Computed values

Compound; Symmetry; Method; Result
hexagonal ordered LaNiGe₀.₅Si₀.₅; P6̄m2; DFT-r2SCAN; "mean Bader atomic volume of lanthanum 22.3 Å³; mean Bader atomic volume of nickel 18.0 Å³; mean Bader atomic volume of germanium 22.9 Å³; mean Bader atomic volume of silicon 22.0 Å³"
monoclinic EuNbO₆Sr₂; P2₁/c; DFT-r2SCAN; "mean Bader atomic volume of strontium 16.7 Å³; mean Bader atomic volume of europium 14.7 Å³; mean Bader atomic volume of niobium 8.9 Å³; mean Bader atomic volume of oxygen 14.5 Å³"
monoclinic BPdPt₄; C2/c; DFT-r2SCAN; "mean Bader atomic volume of palladium 15.2 Å³; mean Bader atomic volume of platinum 16.5 Å³; mean Bader atomic volume of boron 5.3 Å³"
orthorhombic Co₅P₃Sc₂; Cmc2₁; DFT-r2SCAN; "mean Bader atomic volume of scandium 9.5 Å³; mean Bader atomic volume of cobalt 11.7 Å³; mean Bader atomic volume of phosphorus 15.2 Å³"
monoclinic Rb₃Sc₂Se₆Ti; C2/m; r²SCAN+rVV10; "mean Bader atomic volume of rubidium 26.8 Å³; mean Bader atomic volume of scandium 10.9 Å³; mean Bader atomic volume of titanium 11.2 Å³; mean Bader atomic volume of selenium 34.3 Å³"
tetragonal Al₂IrPdSr; P4/nmm; DFT-r2SCAN; "mean Bader atomic volume of strontium 17.6 Å³; mean Bader atomic volume of iridium 36.8 Å³; mean Bader atomic volume of palladium 26.0 Å³; mean Bader atomic volume of aluminum 8.3 Å³"
triclinic C₁₇H₁₁Cl₂CuHgN₅; P1̄; r²SCAN+rVV10; "mean Bader atomic volume of copper 10.7 Å³; mean Bader atomic volume of mercury 23.5 Å³; mean Bader atomic volume of carbon 10.6 Å³; mean Bader atomic volume of nitrogen 16.6 Å³; mean Bader atomic volume of hydrogen 6.2 Å³; mean Bader atomic volume of chlorine 32.7 Å³"
monoclinic Sb₄Se₇Sn; P2₁/m; r²SCAN+rVV10; "mean Bader atomic volume of tin 24.1 Å³; mean Bader atomic volume of antimony 24.2 Å³; mean Bader atomic volume of selenium 30.5 Å³"
cubic FeMg₂O₄; Fd3̄m; r²SCAN+U; "mean Bader atomic volume of magnesium 4.4 Å³; mean Bader atomic volume of iron 9.0 Å³; mean Bader atomic volume of oxygen 13.8 Å³"
monoclinic LaSi₂Zn₃; C2/m; DFT-r2SCAN; "mean Bader atomic volume of lanthanum 22.2 Å³; mean Bader atomic volume of zinc 15.9 Å³; mean Bader atomic volume of silicon 20.5 Å³"
α-Li₄O₈P₂Zn; -; DFT-r2SCAN; "mean Bader atomic volume of lithium 3.1 Å³; mean Bader atomic volume of zinc 10.6 Å³; mean Bader atomic volume of phosphorus 2.8 Å³; mean Bader atomic volume of oxygen 16.6 Å³"
orthorhombic Br₂O₂ScV; Pmm2; r²SCAN+U+rVV10; "mean Bader atomic volume of scandium 9.0 Å³; mean Bader atomic volume of vanadium 9.1 Å³; mean Bader atomic volume of oxygen 13.2 Å³; mean Bader atomic volume of bromine 35.0 Å³"
AcSI; R-3m; r²SCAN+rVV10; "mean Bader atomic volume of actinium 25.9 Å³; mean Bader atomic volume of sulfur 32.7 Å³; mean Bader atomic volume of iodine 54.6 Å³"
AlCrTaO6; P42nm; r²SCAN+U; "mean Bader atomic volume of aluminum 3.2 Å³; mean Bader atomic volume of chromium 6.8 Å³; mean Bader atomic volume of tantalum 8.8 Å³; mean Bader atomic volume of oxygen 11.9 Å³"
orthorhombic Au₃Cu₄Zn₄; Immm; DFT-r2SCAN; "mean Bader atomic volume of copper 12.2 Å³; mean Bader atomic volume of gold 19.2 Å³; mean Bader atomic volume of zinc 11.6 Å³"
rhombohedral CrSe₃Sn; R3̄; DFT-r2SCAN; "mean Bader atomic volume of chromium 10.9 Å³; mean Bader atomic volume of tin 21.2 Å³; mean Bader atomic volume of selenium 28.9 Å³"